| Compound | Symmetry | System | Method | Remark | Result |
|---|---|---|---|---|---|
| NH2/NH-terminated amorphous Si3N4 (4.3 NH2/nm², 4.3 NH/nm²) | - | pivalic acid adsorbed, surface cell area 1.16 nm² | transition-state theory on r2SCAN+rVV10 | not checked against measurements; one patch of a glass that a learned potential made; the slab has a lower form | activation energy for molecular desorption from the Arrhenius equation at 250 °C 1.01 eV; log10 A (s⁻¹), molecular desorption, 250 °C 17.9; log10 of the first-order rate constant for molecular desorption in s⁻¹ at 150 °C 5.8; log10 of the first-order rate constant for molecular desorption in s⁻¹ at 250 °C 8.1; log10 of the first-order rate constant for molecular desorption in s⁻¹ at 350 °C 9.7; log10 of the first-order rate constant for molecular desorption in s⁻¹ at 450 °C 10.8 |
| amorphous InGaZnO4 of low density (4.75 g/cm³) | - | In atom (bonded to 5 O; 3.79 Å from the defect) at interstitial H (charge -1; as H on metal; nearest metals In at 1.7 Å, In at 3.0 Å, Ga at 3.2 Å, In at 3.3 Å and Zn at 3.6 Å) | r²SCAN | not checked against measurements; a learned potential made the glass; usually not the lowest form at this charge; without the cell's charged background, about 0.2 eV higher per unit of positive charge; with the core hole its sign may differ | In 1s XPS binding energy shift (initial-state approximation) referenced to the mean of all In sites in the defect-free film -0.47 eV; In 1s BE shift (initial state only, same atom, defective minus pristine) -0.20 eV |
| AlAs (aluminium arsenide) | F-43m | bismuth on an arsenic site at an antiphase domain boundary lying on (110), laterally displaced from the ideal structure, net charge 0 e (e > 0) | r²SCAN | - | distance between bismuth and its closest atom, for Bi on the site nearest the fault plane 2.686 angstrom; shortest bond length of Bi in the bulk-like region away from the fault 2.649 angstrom; relaxation volume far from the fault 15.2 Å^3 |
| bare α-Al2O3(0001) | - | ordered monolayer of the alcohol C8H18O (R-OH → RO* + H*, R = octyl, H* on a surface anion), 2.56 molecules per nm², 1 per cell | r2SCAN+rVV10 on rev-vdW-DF2 geometries | this kind of calculation missed its lab check; such changes were mostly too negative | surface-dipole contribution to the work function change on coating (vacuum-level step, no band bending) 1.14 eV |
| c-elemental silicon | - | B at a substitutional site adjacent to Al at a substitutional site, charge -1, C3v symmetry, local vibrational mode: the only one, 2-fold degenerate | r²SCAN | a nearby empty level may soften the modes too much | Δω_harm (¹¹B→¹⁰B at defect B) 25.0 cm^-1 |
| formation of the Cu(OH2)⁺/Cl⁻ ion pair in electron collisions with free CuCl(OH2) molecules | - | - | B2GP-PLYP-D3(BJ)//ωB97X-D3(BJ) | not checked against measurements | 0 K thermochemical limit for the reaction 7.41 eV |
| α-cristobalite SiO2(101) with 4.9 single silanols per nm² | - | N atom (in C16H36MgN4; bonded to H and 2 C; donating an H bond to O; one of 2 alike) of reacted bis(N,N'-diisopropylacetamidinato)magnesium (turned into C16H36MgN4 (with H2 from the slab, on O)), coverage 0.61 per nm² | HSE06 ΔSCF on r2SCAN+rVV10 geometries | not checked against measurements; other products may be lower | core-level N 1s binding-energy shift (relative to N bonded to 2 C and Mg in gaseous Mg(iPr-amd)2) 2.35 eV |
| non-crystalline In–Ga–Zn oxide with [In]:[Ga]:[Zn] = 1:3:2 | - | Ga atom (bonded to 4 O; 3.69 Å from the defect) at interstitial H (charge -1; as H on metal; nearest metals Zn at 1.6 Å, In at 2.1 Å, Ga at 2.4 Å, Ga at 3.1 Å and Ga at 3.2 Å) | r²SCAN | such values missed their lab check; a learned potential made the glass; usually not the lowest form at this charge; includes a lasting rearrangement of the glass | ⁷¹Ga quadrupolar coupling constant C_Q -15.3 MHz; quadrupolar asymmetry parameter ηQ 0.70 |
| the reaction Al(acac)(CH3)* → Al(CH3)* + acac* on Ru(0001) | - | acac: acetylacetonate | RPBE//rev-vdW-DF2 | - | Ea from the adsorbed reactant 1.17 eV |
| fcc Ir Σ11 (113)[1-10] symmetric tilt GB with Mg at the boundary | - | taking the place of iridium atoms, 8.16 solute atoms per square nanometre | PBEsol + Landauer transport | the same calculation in r2SCAN missed its lab check on pure metals' clean boundaries; may not be converged | impurity-induced excess boundary resistance (resistance × area) 0.627 fΩ m²; specific resistance 0.905 fΩ m²; R̄ 64.9 %; areal Landauer conductance 0.7175 ×10¹⁵ S/m² |
| hydroxylated monoclinic HfO2(-111), with 2.3 terminal OH and 2.3 bridging OH per nm² | - | band of the symmetric C-H stretch of CH3 bonded to Si (3 modes per cell) at the reacting site after the step O-H* + SiMe3(NMe2) → O-SiMe3* + HNMe2, 1.3 nm² cell | PBEsol | not checked against measurements; the product may have lower forms | infrared intensity per cell for polarization perpendicular to the surface 1.2 km/mol |
| formation of the HfO(OH)⁻ product ion from gas-phase HfO(OH)2⁻ by OH loss | - | - | ωB97M-V//ωB97X-D3(BJ) | not checked against measurements | ΔE_diss(0 K) 4.90 eV |